Computed values

## InGaZnO<sub>4</sub> (amorphous, quench rate = 270 K/ps), Ga atom (bonded to 5 O; to 4 O without the defect; 3.98 Å from the defect) at an O vacancy holding one H (charge -1; as H on metal; the missing O was bonded to 1 In and 3 Zn; nearest metals In at 1.6 Å, In at 1.8 Å, Zn at 2.0 Å, Zn at 3.6 Å and In at 3.9 Å)
HSE06 on r2SCAN geometries results
remark: such values missed their lab check; a learned potential made the glass; metals trap two of the electrons, and in HSE06 such forms are almost never as stable as charge +1; includes a lasting rearrangement of the glass; the sign means little, as η is near 1
⁷¹Ga C_Q: 20.3 MHz